Crystal, Space group, Case, Theory, Remark, Result, measured
Tl2Sr2NP, "Pmmm, #47", -, DFT-PBEsol, -, DOS within ~0.2 eV of EF 0.496 states/eV per atom, -
NdCrO3, Pm-3m, -, WC, not the ground state, DOS within ~0.2 eV of EF 1.500 states/eV per atom; electron spin polarization in an energy window around EF 99.46 %; largest on-site spin moment 3.227 Bohr magnetons, "NdCrO3 (orthorhombic perovskite, Pnma): ordered moment = 2.6 μB (for Cr, neutron diffraction)"
Zr3C, "P6322, #182", in the Zr3O lattice, DFT-PBE, -, DOS within ~0.2 eV of EF 0.967 states/eV per atom, -
WZrN2, "R-3m, #166", in the ZrTiN2 lattice, DFT-PBEsol, -, DOS within ~0.2 eV of EF 0.434 states/eV per atom; average Fermi velocity 6.547 10⁵ m/s, -
CoNiB2, Pmn21, -1.5% uniaxial strain along [100], DFT-PBE, -, "DOS within ~0.2 eV of EF 0.450 states/eV per atom; ΔE vs. the undeformed cell 1.579 meV atom⁻¹; uniaxial stress (+ tensile, − compressive) -4.506 GPa", -
SbBAs2, "P-3m1, #164", -, rev-vdW-DF2, -, DOS within ~0.2 eV of EF 0.365 states/eV per atom, -
NbZrSrBaO6, "P4mm, #99", biaxially strained by +2.4% in the (100) plane, DFT (LDA), -, DOS within ~0.2 eV of EF 0.238 states/eV per atom, -
CuGeO2, "P4/nmm, #129", -, RPBE, -, DOS within ~0.2 eV of EF 0.271 states/eV per atom, -
TiHfN, "Cmmm, #65", uniaxially strained by +2.4% along [010], r²SCAN+SOC, -, DOS within ~0.2 eV of EF 0.434 states/eV per atom, -
ordered PdSn0.5Si0.5, "Pmn21, #31", -, DFT-r2SCAN, -, DOS within ~0.2 eV of EF 0.228 states/eV per atom, -
ordered LaAl1.5In0.5, "Pmm2, #25", biaxially strained by +1% in the (001) plane, DFT-PBE, -, DOS within ~0.2 eV of EF 0.527 states/eV per atom, -
Sn2Cu3Ni3, "Pm, #6", "+3% biaxial strain parallel to (001), zero out-of-plane strain", DFT-PBE, -, DOS within ~0.2 eV of EF 0.570 states/eV per atom; ΔE vs. the undeformed cell 20.78 meV atom⁻¹; average in-plane stress (tensile positive) 7.709 GPa, -
trigonal Bi2Pt, "P31m, #157", -, DFT-PBE, -, DOS within ~0.2 eV of EF 0.402 states/eV per atom, -
AuCo2, "P63/mmc, #194", at 6 gigapascals, DFT (LDA), -, DOS within ~0.2 eV of EF 1.571 states/eV per atom; electron spin polarization in an energy window around EF -78.47 %; largest on-site spin moment 1.739 Bohr magnetons, -
ZnHg2Se2Te, "Immm, #71", -, DFT-PBE, -, DOS within ~0.2 eV of EF 0.456 states/eV per atom, -
β-tin Ge, "I41/amd, #141", -, DFT (LDA), -, DOS within ~0.2 eV of EF 0.398 states/eV per atom; average Fermi velocity 13.56 10⁵ m/s, -
ZrC, "P63mc, #186", -, DFT-r2SCAN, doubtful, DOS within ~0.2 eV of EF 0.052 states/eV per atom, -
ScAg2Al, Fm-3m, -, DFT (LDA), -, DOS within ~0.2 eV of EF 0.414 states/eV per atom; average Fermi velocity 6.017 10⁵ m/s, -
ordered Zr0.25Ti0.75N, "C2/m, #12", uniaxially strained by +0.75% along [001], DFT-PBE, -, "DOS within ~0.2 eV of EF 0.420 states/eV per atom; ΔE vs. the undeformed cell 0.610 meV atom⁻¹; uniaxial stress (+ tensile, − compressive) 2.659 GPa", -
Ti5Te2Se2, "C2/m, #12", -, DFT-PBEsol, -, DOS within ~0.2 eV of EF 0.710 states/eV per atom, -
TaAs, "P63mc, #186", -, DFT-PBEsol, -, DOS within ~0.2 eV of EF 1.105 states/eV per atom; average Fermi velocity 4.018 10⁵ m/s, -
CsTi2P2, I4/mmm, on the lattice of CsMn2P2, DFT-PBEsol, -, DOS within ~0.2 eV of EF 0.843 states/eV per atom, -
HfTiSi2, P21/m, -, LAK, -, DOS within ~0.2 eV of EF 0.235 states/eV per atom, -
Ni3Pd2Co, "C2, #5", "-3% strain along [001], no Poisson relaxation", DFT-PBEsol, -, "DOS within ~0.2 eV of EF 1.355 states/eV per atom; electron spin polarization in an energy window around EF -76.85 %; largest on-site spin moment 1.883 Bohr magnetons; ΔE vs. the undeformed cell 11.20 meV atom⁻¹; uniaxial stress (+ tensile, − compressive) -10.15 GPa", -